First-principles data

r2SCAN predicts that Mg5AuZn2 (Fmmm) has a lattice constant a of 9.883 Å, a unit-cell edge length b of 9.883 Å and a c of 12.45 Å. PET-MAD-S 1.6 (machine-learned potential) gives Ti3N (R-3c) (remark: without LO-TO splitting) a top zone-centre optical mode of 555 cm-1. r2SCAN predicts that the (001) surface plane of ZrCoGe (P4/nmm) (6.4 Å film) has a DOS within ~0.2 eV of E_F of 0.262 states/eV per atom, a spin polarization near the Fermi level of 18.74 % and a largest atomic spin magnetic moment of 1.058 μB. r2SCAN gives the (001) surface plane of K2OsBr6 (C2/m) (5.9 Å film) a net magnetization of 0.22 μB/atom. r²SCAN+rVV10 predicts that the (100) surface plane of Mo4Cr3 (I4/mmm) (7.5 Å film) has a vacuum work function of 4.15 eV. r2SCAN gives Ti substituting for Y in YCu2Zn3 (P6/mmm) (1 in 6) an energy of substitution of 1.71 eV. HSE06 predicts that an I_Se center in ordered Mg0.25Hg0.25Zn0.5Se (I-42m) (1 in 16) has a theoretical maximum bandgap in the neighbourhood of the Fermi energy of 1.513 eV and a theoretical HOMO-LUMO gap of 0.000 eV. r2SCAN gives a neutral v_Ir center (site 1 of 2) in ZrTaIr6 (P4/mmm) (32-atom cell, from the pure elements) a formation energy of 3.28 eV. PBEsol gives an Al_Ge center (next to 4 Au and 4 Hf) in ordered Hf0.5Zr0.5AuGe2 (P4mm) (1 in 16) a DOS within ~0.4 eV of E_F of 0.425 states/eV per atom. r2SCAN predicts that Ba3PbTi2Nb2O12 (I4mm) has a DOS within ~0.4 eV of E_F of 0.231 states/eV per atom and an E_mix (ref. Pb2TiNbO6 and Ba2TiNbO6, both P4/mmm) of -4.001 meV per atom. r2SCAN predicts that a neutral H interstitial in CsLiCdO2 (C2/m) (30-atom cell) has a theoretical maximum bandgap in the neighbourhood of the Fermi energy of 1.844 eV and a theoretical HOMO-LUMO gap of 0.000 eV. N12 predicts that a neutral Mn_i center in Mn (P63/mmc) (36-atom cell) has a DOS within ~0.4 eV of E_F of 1.351 states/eV per atom. LDA predicts that the (11-20) surface of HfTiNi2Si2 (R3m) (6.0 Å film) has a vacuum work function of 4.39 eV. TM gives a Cu_Au center in ZrAu2Ga (Fm-3m) (1 in 16) a DOS within ~0.4 eV of E_F of 0.353 states/eV per atom. PET-OMAD-S (machine-learned potential) predicts that ordered Mg0.2Cd0.2Hg0.6Te (Imm2) (remark: without LO-TO splitting) has a top zone-centre optical mode of 255 cm-1. LDA gives KLaSSe (R3m) an electron effective mass of 0.67 m₀. HSE06 gives the (010) surface of WRh2Co (Ama2) (9.2 Å film) a DOS within ~0.2 eV of E_F of 0.481 states/eV per atom and a spin polarization near the Fermi level of -24.34 %. r²SCAN+D3(BJ)-ATM gives a Sn_Sb center (site 1 of 2) in In5AlP4Sb2 (P3m1) (1 in 6) (remark: doubtful: it includes the strain energy of another functional's geometry) an energy of substitution of 0.58 eV. optB88-vdW predicts that Nb substituting for Sc in Sc2Zn3In3 (Pmmm) (12.5% Nb) has a DOS within ~0.4 eV of E_F of 0.434 states/eV per atom. PBEsol predicts that Na5AgAs2S8 (Pm) has a formation energy from the elements of -0.60 eV/atom. PBEsol gives Ba3SnCl2 (Immm) a DOS within ~0.2 eV of E_F of 0.322 states/eV per atom, a Voigt–Reuss–Hill shear modulus of 11.78 GPa, a Young's modulus (Voigt–Reuss–Hill average) of 30.19 GPa, a ν (Hill average) of 0.282, a longitudinal sound speed in the polycrystalline material of 2.905 km/s and a S-wave velocity of the polycrystalline material of 1.601 km/s. PBEsol predicts that a Ge_Mo center (site 2 of 2) in beta′-MoO3 (1 in 8) has an energy of substitution of 5.89 eV. PBEsol gives AlIn8As9 (Cm) (middle pair) a theoretical HOMO-LUMO gap of 0.000 eV. PBEsol predicts that the (11-20) surface plane of ordered Mg0.2Cd0.8Te (R3m) (4.6 Å film) has a theoretical smallest direct gap of 2.139 eV.